First-principles data

WC predicts that AlGaTaTi in Pmmm has a density of states within about 0.2 eV of the Fermi level of 0.568 states/eV per atom and a mean Fermi velocity of 5.004 10⁵ m/s.
rMS-RPBEl gives BiPdBaO<sub>6</sub> in P312 a density of states within about 0.2 eV of the Fermi level of 1.019 states/eV per atom.
PBEsol gives IrPd<sub>5</sub>Mo<sub>2</sub> in Amm2 ([100]–[001] shear strain: +1.12%) a density of states within about 0.2 eV of the Fermi level of 0.781 states/eV per atom, an energy relative to the unstrained cell of 0.453 meV/atom and a shear stress of 0.896 GPa.
HISS+SOC gives Pd<sub>2</sub>YAs<sub>2</sub> in P-3m1 (fixed YCu<sub>2</sub>As<sub>2</sub> cell) a density of states within about 0.2 eV of the Fermi level of 0.458 states/eV per atom.
TM predicts that HfScBa<sub>2</sub>O<sub>6</sub> in Fm-3m has a density of states within about 0.2 eV of the Fermi level of 0.698 states/eV per atom.
WC gives Al<sub>4</sub>Ni<sub>2</sub>ScY in Amm2 a density of states within about 0.2 eV of the Fermi level of 0.476 states/eV per atom.
HSE12 gives rhodium metal (Rh) in I4/mmm a density of states within about 0.2 eV of the Fermi level of 0.661 states/eV per atom and a mean Fermi velocity of 11.75 10⁵ m/s.
HSE06 gives InLa<sub>3</sub>Cd<sub>2</sub> in P4/mmm (remark: doubtful: the average over energy may be far from the value at the Fermi level itself, and can even change the other way) a density of states within about 0.2 eV of the Fermi level of 0.911 states/eV per atom.
GAM gives AlAg<sub>2</sub>Lu<sub>3</sub> in P-3m1 (fixed Y<sub>3</sub>Ag<sub>2</sub>Al cell) a density of states within about 0.2 eV of the Fermi level of 0.764 states/eV per atom.
WC predicts that BiLa<sub>2</sub>O<sub>2</sub> in I4/mmm has a density of states within about 0.2 eV of the Fermi level of 0.162 states/eV per atom.
r²SCAN+D3(BJ)+SOC predicts that ε-tantalum nitride in P-62m (under biaxial strain of -1.6% in the (0001) plane) has a density of states within about 0.2 eV of the Fermi level of 0.084 states/eV per atom, an energy relative to the unstrained cell of 13.40 meV/atom and a mean in-plane stress, positive in tension of -12.14 GPa.
PBEsol gives Pt<sub>2</sub>Ir<sub>3</sub>Gd in P6/mmm a density of states within about 0.2 eV of the Fermi level of 0.814 states/eV per atom, a spin polarisation near the Fermi level of 0.13 % and a largest spin moment on one atom of 6.924 μB.